formula, symmetry, system, method, remark, principal ²⁹Si hyperfine value (smallest in size) [MHz], principal ²⁹Si hyperfine value (middle in size) [MHz], principal ²⁹Si hyperfine value (largest in size) [MHz]
diamond cubic Si, Fd-3m, "interstitial N, charge 0, spin 1/2, about Cs symmetry, nucleus: Si with 1 N at 1.77 Å and 3 Si at 2.33 to 2.46 Å, 3.01 Å from the atom with the most spin", DFT-HSE06, the isotropic part lacks core polarization, -52.8, -53.7, -57.7
monoclinic ZrO2, P2_1/c, "silicon atom occupying a zirconium lattice site (SiZr), charge +1, spin 1/2, about C1 symmetry, nucleus: Si with 4 O at 1.62 to 1.70 Å, part of the defect, 3.35 Å from the atom with the most spin", DFT-HSE06, the isotropic part lacks core polarization, 0.12, 1.28, 1.32
sapphire (Al2O3), -, "silicon atom occupying an aluminum lattice site (SiAl), charge 0, spin 1/2, about C3 symmetry, nucleus: Si with 3 O at 1.73 Å, part of the defect and with the most spin", DFT-HSE06, this charge is never the stable one; the isotropic part lacks core polarization, -2581, -2581, -2716
β-Si3N4, -, "complex of a germanium atom occupying a silicon lattice site and a missing nitrogen atom (GeSi–VN), charge -2, spin 1/2, on the N site with 3 Si at a mean 1.74 Å, about Cs symmetry, nucleus: Si with 4 N at 1.72 to 1.75 Å, 5.16 Å from the atom with the most spin, mean of 2 alike", DFT-HSE06, the isotropic part lacks core polarization, -3.92, -4.23, -6.71
low quartz (SiO2), -, "boron atom occupying a silicon lattice site (BSi), charge 0, spin 1/2, about C1 symmetry, nucleus: Si with 4 O at 1.61 Å, 4.14 Å from the atom with the most spin", DFT-HSE06, the isotropic part lacks core polarization, -0.51, -0.55, -1.55
zincblende Si0.5Ge0.5, -, "complex of a hydrogen interstitial and an oxygen interstitial (H(i)–O(i)), an ordered alloy, charge 0, spin 1/2, about Cs symmetry, nucleus: Si with 4 Ge at 2.38 to 2.40 Å, 2.38 Å from the atom with the most spin", DFT-HSE06, this charge is never the stable one; the isotropic part lacks core polarization, -21.7, -24.9, -37.8
4H-SiC, -, "complex of a missing silicon atom and a hydrogen interstitial (v(Si)–H(i)), 4H polytype, charge 0, spin 3/2, on the hexagonal site of Si, about C3v symmetry, nucleus: Si with 4 C at 1.88 to 1.89 Å, 4.61 Å from the atom with the most spin, mean of 3 alike", DFT-HSE06, a state with opposed spins is lower; not HSE06's ground state; the isotropic part lacks core polarization, -1.35, -1.43, -2.74
Si2N2O, Cmc2_1, "phosphorus atom occupying a silicon lattice site (PSi), charge -2, spin 1/2, about C1 symmetry, nucleus: Si with 1 O at 1.62 Å and 3 N at 1.72 to 1.74 Å, 2.74 Å from the atom with the most spin", DFT-HSE06, this charge is never the stable one; the isotropic part lacks core polarization, -9.17, -10.0, -12.1